DFT results

Calculations on pseudobrookite-type Ti₂MgO₅ with r²SCAN yield a hole Fröhlich coupling constant of 2.7 and a Fröhlich α for electrons of 3.4.

With r²SCAN, we obtain for Zn₅TeSe₄ [I-4m2] (remark: signs depend on the cell's orientation) a piezo constant e15 of 0.03 C m⁻² and a piezo constant e31 of 0.04 C m⁻².